According to HSE06, Ti3NbCo8 [Cm] has a density of electronic states g(E) within roughly 0.4 eV on either side of the Fermi level of 0.898 states/eV per atom.
According to r²SCAN+rVV10, a (001)-oriented surface of wolframite-type magnesium molybdate (7.3 Å thick layer) has an ionization potential of 7.31 eV.
According to r2SCAN, Ag2CuAsSe4 [I-4] has a calculated energy gap between occupied and unoccupied states of 0.000 eV.
According to PET-OMat-S (machine-learned potential), titanium substituting for scandium (Ti_Sc) in ScCu2Si2 [I4/mmm] (sublattice concentration 1/5) has a substitution energy of 1.07 eV.
According to PBEsol, the (010) surface of Y6Rh5Pd [Cmmm] (21.5 Å film) has a γ_surf of 1.39 J m⁻².
At the r2SCAN level, LaHfSbO6 [P312] shows an average volume per atom of 14.4 A^3/atom.
At the PBEsol level, the (10-10) surface of Mn3Ga [P63/mmc] (4.4 Å film) (remark: not the ground state; doubtful: the cells may be in different spin or electronic states, so their differences needn't come from the stated change) shows a magnetic moment of 0.51 μB/atom.
At the rev-vdW-DF2 level, CaMgP2Te3Se3 [P1] shows a ΔE_mix vs. R3 CaMgP2Se6 and R3 CaMgP2Te6 of 7.868 meV/atom.
At the TASK level, a (110)-oriented surface of HfZrMoIr [F-43m] (11.5 Å thick layer) shows a density of electronic states g(E) within roughly 0.2 eV on either side of the Fermi level of 0.818 states/eV per atom.
According to PBEsol, thallium substituting for indium (Tl_In) (next to 2 As and 2 Te) in AgIn3As2Te2 [P-4m2] (sublattice concentration 1/12) has a substitution energy of 0.67 eV.
At the r2SCAN level, Y3GaS6 [Cmc2_1] shows an average volume per atom of 22.9 A^3/atom.
At the r2SCAN level, Bi substituting for Al (site 1 of 2) in D022 VAl3 (1 in 27) (remark: doubtful: the average over energy may be far from the value at the Fermi level itself, and can even change the other way) shows a density of electronic states g(E) within roughly 0.4 eV on either side of the Fermi level of 0.349 states/eV per atom.
According to PBEsol, a neutral Sb vacancy (next to 4 La and 2 Y) in La3YSb4 [Cmmm] (32-atom cell, from the pure elements) has a defect formation energy of 3.08 eV.
According to PBEsol, a neutral germanium-on-tin antisite (Ge_Sn) in SnSi3C2Ge2 [Fmm2] (32-atom supercell, elemental reference states) has a defect formation energy of 0.06 eV.
At the PBEsol+DMFT level, L12 CrCo3 shows a calculated Eg of 0.00 eV.
According to PBEsol, Ti2Ge [I4/mcm] has a density of electronic states g(E) within roughly 0.2 eV on either side of the Fermi level of 0.525 states/eV per atom.